Calculated properties

gaseous B(CF3)2, name: bis(trifluoromethyl)boron by ωB97M-V without VV10//ωB97X-D3(BJ) => total dipole moment 1.03 D
RuAl (#221), random distribution of interstitial oxygen, concentration of 2.8 per 100 host sites, no thermal vibrations, isotropic average by LDA + Kubo-Greenwood on PBEsol geometries (remark: not checked against measurements) => electrical resistivity in the T → 0 limit 13.9 uOhm cm, concentration-normalised residual resistivity of the defects 4.9 μΩ cm per % of sites
alpha-quartz SiO$_{2}$ (#154), defect pair of C on the O site and Zr on the Si site, charge +2, atom: Zr with 5 O at 1.88 to 2.57 Å and 1 C at 2.24 Å, part of the defect by HSE06 ΔSCF on r2SCAN geometries (remark: such values missed their lab check, which had only other elements) => Zr 3d BE shift referenced to the zirconium-on-silicon defect with charge 0 2.21 eV
attack of OH⁻, accompanied by N(CH$_{3}$)$_{4}$⁺, that cleaves the Si–O bond of SiF$_{3}$-OSiH$_{3}$ (a molecular model of SiO$_{2}$) in water, 3 more waters included explicitly, 1 mol dm⁻³ etchant with its components already associated, proceeds associatively by LC-ωPBE-D3(BJ)/SMD//B3LYP-D4 (remark: this method missed its lab check) => Gibbs free energy change at 25 °C on going from the separated reactants to transition state 4 (breaking of the Si-O bond) -18.8 kJ mol⁻¹, relative Gibbs energy of the post-reaction complex (25 °C, separated reactants as zero) -74.8 kJ mol⁻¹
non-crystalline InGaZnO$_{4}$, Zn atom (bonded to 6 O; 3.93 Å from the defect) at interstitial H (charge -1; as a hydroxyl; nearest metals Ga at 2.4 Å, Ga at 2.5 Å, Ga at 2.7 Å, In at 2.8 Å and Ga at 2.9 Å) by DFT (r2SCAN) (remark: such values missed their lab check; a learned potential made the glass; it may ionize in a larger cell; metals trap two of the electrons, and in HSE06 such forms are almost never as stable as charge +1) => electric quadrupole interaction constant C_Q(⁶⁷Zn) 20.2 MHz, quadrupole asymmetry parameter η 0.47
rock-salt HfN Σ17 (223)[1$\bar{1}$0] symmetric tilt grain boundary by DFT (r2SCAN) (remark: not checked against measurements; a lower structure may exist; the cut leaves faces that lie above the crystal's plain ones; may depend on the cell's size) => W$_{sep}$ 3.75 J m⁻²
wurtzite Al0.75Sc0.25N with Zr on 6.25% of the cation sites and compensating vacancies on 2.08% of the cation sites, stress-free, one quasi-random Al32Sc12Zr3N48 cell by hybrid DFT (HSE06) (remark: not checked against measurements) => a-axis length 3.278 Å, lattice parameter c 4.927 Å
pristine p(2×2)-reconstructed Si(100) with buckled dimers, surface Si atom (bonded to 3 Si, and to O of the adsorbate; 0.4 Å below the adsorbate-free surface's top heavy atom) beside reacted Mo(CO)6 (split into C5MoO5 (on Si) and CO (on Si)), at a coverage of 0.85/nm² by r2SCAN+rVV10 (remark: other products may be lower) => d$_{min}$(Si–Si) 2.36 Å, largest bond length d(Si–Si) 2.42 Å, r(Si_surf–O_ads) 1.91 Å
Ir, substitutional Fe by DFT-PBEsol (remark: it may have changed its form; this method missed its lab check) => strain-induced change in formation energy, (111) biaxial strain of -2% -230 meV
an O vacancy near the interface of HfO2/SiO2 on Si(001), 0.1 Å into the amorphous HfO2 from interface 2, the first interface of SiO2 with HfO2, at a site bonded to 2 Hf + 1 Si by hybrid DFT (HSE06) (remark: one site in one model) => total spin magnetization in charge state -1 1 Bohr magnetons, shortest Si–Hf separation across the vacancy, charge state -1 2.75 Å, largest atomic Hirshfeld spin population, on Hf, charge state -1 0.26 Bohr magnetons
gaseous Rh(acac)(C4H6), name: (acetylacetonato)(butadiene)rhodium by ωB97X-D3(BJ) => Hirshfeld charge of the rhodium atom 0.34 e, stockholder (Hirshfeld) charge of the coordinated acetylacetonate -0.27 e, Hirshfeld charge on the butadiene ligand -0.07 e
3C-SiC (F-43m), Al on C's site by DD-RSH-CAM (remark: a further charge may be stable; this method missed its lab check) => lowest value of q among the stable charge states -1 e